Simulation summary

DFT-r2SCAN gives trigonal Ni2Sn3 [P-3m1] (using the Ni2In3 cell parameters) a density of states within about 0.2 eV of the Fermi level of 0.473 states/eV per atom, a Drude plasma energy (mean over directions) of 5.566 eV, a Drude plasma energy (in the basal plane) of 5.325 eV, a Drude plasma energy (along c) of 6.018 eV, a resistivity times mean free path, ρλ (mean over directions) of 11.12 10⁻¹⁶ Ω m² and a resistivity times mean free path, ρλ (in the basal plane) of 12.21 10⁻¹⁶ Ω m².
DFT-HSE06 gives tetragonal YTi2Fe3 [P4/mmm] a density of states within about 0.2 eV of the Fermi level of 0.245 states/eV per atom, a shear modulus (Hill average) of 103.5 GPa, a Young's modulus (Hill average) of 255.3 GPa, an elastic constant C11 of 332.7 GPa, an elastic constant C12 of 73.79 GPa and an elastic constant C13 of 72.50 GPa.
MS-PBEl gives tetragonal AgLaSn [I4/mmm] (remark: doubtful: the average over energy may be far from the value at the Fermi level itself, and can even change the other way) a density of states within about 0.2 eV of the Fermi level of 1.016 states/eV per atom.
SCAN+rVV10 gives trigonal Cu4SSeTe2 [P3m1] (under biaxial strain of +1% in the (10-10) plane) a density of states within about 0.2 eV of the Fermi level of 0.708 states/eV per atom.
HSE03 predicts that tetragonal Cu2IrZn [P4/mmm] has a density of states within about 0.2 eV of the Fermi level of 0.407 states/eV per atom and a mean Fermi velocity of 5.680 10⁵ m/s.
DFT (LDA) gives trigonal CSi5 [P3m1] a density of states within about 0.2 eV of the Fermi level of 0.133 states/eV per atom.
DFT-HSE06 gives Ta4AuIn3 [P4/mmm] a density of states within about 0.2 eV of the Fermi level of 0.421 states/eV per atom.
DFT-r2SCAN gives cubic Mo3In [Pm-3n] a density of states within about 0.2 eV of the Fermi level of 0.511 states/eV per atom, a shear modulus (Hill average) of 99.43 GPa, a Young's modulus (Hill average) of 259.7 GPa, an elastic constant C11 of 404.1 GPa, an elastic constant C12 of 132.7 GPa and an elastic constant C44 of 80.59 GPa.
DFT-PBEsol predicts that tetragonal Sc3Zn2Cd [P4/mmm] (using the Sc3Zn2In cell parameters) has a density of states within about 0.2 eV of the Fermi level of 0.973 states/eV per atom, a Drude plasma energy (mean over directions) of 3.509 eV, a Drude plasma energy (in the basal plane) of 3.572 eV, a Drude plasma energy (along c) of 3.379 eV, a resistivity times mean free path, ρλ (mean over directions) of 13.00 10⁻¹⁶ Ω m² and a resistivity times mean free path, ρλ (in the basal plane) of 12.80 10⁻¹⁶ Ω m².
PBEsol+SOC gives Fe5SiAs [P4/mmm] a density of states within about 0.2 eV of the Fermi level of 1.113 states/eV per atom, a largest spin moment on one atom of 2.248 μB and a largest orbital moment on one atom, in size of 0.054 μB.
MS-B86bl predicts that tetragonal Nb7Mo [P4/mmm] has a density of states within about 0.2 eV of the Fermi level of 1.305 states/eV per atom.
SG4 predicts that tetragonal LiNi2P2 [I4/mmm] (under biaxial strain of +1.5% in the (001) plane) has a density of states within about 0.2 eV of the Fermi level of 0.492 states/eV per atom, an energy relative to the unstrained cell of 3.135 meV/atom and a mean in-plane stress, positive in tension of 2.854 GPa.